Compound	Space group	Case	Theory	Result
SnGe₂O₆	P3̄1m	-	r²SCAN+rVV10	calculated VBM–CBM gap 2.42 eV
MgPd6Cu2	P42/mnm	-	DFT-r2SCAN	bulk modulus K 159 GPa
Sn₄Se₄Br(130) surface	I4/m	-	RPBE	surface energy σ 0.02 J/m²
Pt₇Sn₈OsS₈	P1	-	DFT-r2SCAN	net magnetization 0.00 Bohr magnetons per atom
FeCo₂B	Pnma	dilute As solute	DFT-r2SCAN	As solution enthalpy 1.42 eV; enthalpy of dissolution per As atom at saturation 1.83 eV; relaxation volume of the As solute 10.9 Å3
Zr5Al3N	P63/mcm	(0001) surface	DFT-r2SCAN	surface energy σ 1.90 J/m²
ordered Mg₀.₇₅Zn₀.₂₅S	Pmn2₁	-	DFT-HSE06	calculated VBM–CBM gap 4.31 eV
Ac₃AlSe₆	Cmc2₁	-	TASK	calculated smallest vertical gap minus fundamental gap at the TASK level 0.00 eV
Sc16W16PN47	P1	-	r²SCANh	enthalpy of formation -1.05 eV per atom
GdMnGe	P4/nmm	-	DFT-r2SCAN	bulk modulus K 77 GPa
stibioclaudetite (SbAsO3)	P21/c	-	DFT-HSE06	calculated min. direct gap 4.59 eV; calculated energy gap including spin-orbit interaction 4.47 eV
Bi₁₅FeV₁₆O₆₄	I4̄m2	-	DFT-r2SCAN	average volume per atom 14.1 Å3/atom
Hf₂RuOs(110) surface	Fm3̄m	-	the study of adsorption in HSE06 (starting from r²SCAN's structures)	ΔE_H* (HSE06) -1.346 eV
CsCl-type TiTc	-	-	DFT-r2SCAN	net magnetization 0.00 Bohr magnetons per atom
La₃Co₄Si₄	Immm	-	DFT-r2SCAN	average volume per atom 18.3 Å3/atom
BiAu₃(NO₂)₄(NO₃)₁₆	P1̄	-	HSE06+D3	calculated energy gap including spin-orbit interaction 3.53 eV; density ρ 3.07 g/cc; energy relative to competing phases 6 meV/atom
YMoN₃	C2/c	-	evGW0 from r²SCAN	minimum direct band gap (evGW0) 3.39 eV
Pt2NiGe	I4/mmm	-	DFT-r2SCAN	enthalpy of formation -0.22 eV per atom
La2NiRuO6	P21/c	-	r²SCAN+U	largest atom-resolved magnetic moment 1.66 μB; saturation magnetic polarisation Js 0.00 T; energy change from FM to the most stable non-FM ordering -13 meV per magnetic atom
Hf2GeSb3	P-4m2	-	DFT-r2SCAN	density ρ 9.87 g/cc; energy relative to competing phases 4 meV/atom; cohesive energy per atom 4.53 eV per atom; D(EF) 0.32 per eV per atom
MnIn₁₅Te₈S₁₆	Cm	-	DFT-PBEsol	density ρ 4.48 g/cc; energy relative to competing phases 65 meV/atom
Ti₃Nb₂C₅(312̄) surface	C2/m	-	DFT-r2SCAN	surface energy σ 1.61 J/m²
K₂AgVS₄	Fddd	-	DD-r²SCANH with spin-orbit coupling	calculated VBM–CBM gap 3.08 eV
gadolinium orthogallate(100) surface	Pnma	-	DFT-r2SCAN	ΔE_ads of undissociated H₂ at the r²SCAN level -0.16 eV
AgGa(SO4)2	C2/m	-	r²SCANh	calculated min. direct gap 4.84 eV; density ρ 4.16 g/cc; energy relative to competing phases -2 meV/atom
Mg₁₆SiC₇	Fm3̄m	start: HSE06, carriers: holes	G₀W₀@HSE06, with spin-orbit coupling where it matters, at 300 K	G0W0 hole density-of-states effective mass 1.41 m0
Tl₂Te₅O₁₃	P1̄	-	DFT-HSE06	calculated VBM–CBM gap 3.10 eV
NdGaTe₂(100) surface	P2₁/m	-	r²SCAN+rVV10	surface energy σ 0.65 J/m²
Hg₃BeSe₄	P4̄3m	-	DFT-HSE06	calculated min. direct gap 0.89 eV; calculated energy gap including spin-orbit interaction 0.77 eV
Cu₂CdGeSeS₃	Cm	temperature: 300, carriers: electrons, doping: 19	AMSET in r²SCAN with spin-orbit coupling	AMSET electron drift mobility at T = 300 K 755 cm²/Vs; S (AMSET, ne = 10¹⁹ cm⁻³, T = 300 K) -93 μV K⁻¹; maximum n-type power factor at 300 K (AMSET) 7.4 μW/(cm K²)
TiSn2O6	P42/mnm	face: (1 0 3), rich: Sn	DFT-r2SCAN	E_surf of the energetically preferred (103) termination in the Sn-rich limit 0.64 J/m²
Y₂AsO	Pmmn	-	r²SCAN+rVV10	G-modulus 52 GPa; E-modulus 131 GPa